## NaAg4F5 (I4/m)
DFT-r2SCAN results
magnetization M: 0.00 μB/atom

## Pd3AuBi6Sb2 (R-3)
r2SCAN+rVV10 results
magnetization M: 0.00 μB/atom

## Gd<sub>6</sub>WO<sub>12</sub> (R-3, rhombohedral)
DFT-r2SCAN results
magnetization M: 0.00 μB/atom

## BaSn<sub>2</sub>O<sub>3</sub> (C2/c, monoclinic)
HSE06+D3 results
magnetization M: 0.00 μB/atom